Compound	Space group	Functional	Formation energy [eV/atom]
AlCrO2Cl2	Pmm2	r2SCAN+U+rVV10	-2.29